Computed values

Task: estimate the r2SCAN with semicore states result for an In atom (bonded to 6 O at 2.06 to 2.52 Å) in amorphous InGaZnO4 (cooled at 270 K/ps) (defect-free, quenched sample 8) (remark: such values missed their lab check, which had only other elements; a learned potential made the glass).
Answer: ¹¹⁵In quadrupolar coupling constant C_Q 242 MHz